When Eu4I5Br3 in Pm is calculated with r2SCAN+rVV10, the largest atomic moment is 6.93 μB, the magnetisation is 0.82 T and the lead of parallel spins over the best other order is 1 meV per magnetic atom.

We ran r2SCAN on Ir1 Rh1 Ti1 in Pnma, #62 and found that its volume is 14.4 Å³ per atom.

We ran PBE on Sr1 Zn2 in Imma, #74 and found that its energy of formation is -0.24 eV per atom.

We ran r2SCAN on Mg1 Ni9 Ta2 in R$\bar{3}$m, #166 and found that its volume is 11.8 Å³ per atom.

We ran r2SCAN+U on Bi1 Fe2 K1 O5 in C2/c, #15 and found that its density is 5.40 g/cm³ and its energy above competing phases is 17 meV/atom.

We ran r2SCAN+U on Cr2VF6 in P21/c and found that its volume is 12.7 Å³ per atom.

When Ce1 F6 Mg1 in Fm$\bar{3}$m, #225 is calculated with PBEsol, the energy of formation is -3.62 eV per atom.

When As1 Cu1 Mg1 in P$\bar{6}$2m, #189 is calculated with r2SCAN, the energy of formation is -0.42 eV per atom.

When Cr1 Cs2 O3 S1 in C2/m, #12 is calculated with PBE, the volume is 28.3 Å³ per atom.

When thallium hexafluoroantimonate in Fm$\bar{3}$m, #225 is calculated with r2SCAN, the volume is 25.6 Å³ per atom.

When bismuth oxyselenide in I4/mmm, #139 is calculated with an optimally tuned hybrid (PBE-based), the tuned share of exact exchange at short range is 20.9 % and the spread of the Wannier function that it's tuned on is 3.99 Å².

We ran r2SCAN on As1 Co1 Sb1 in Cc, #9 and found that its volume is 17.7 Å³ per atom.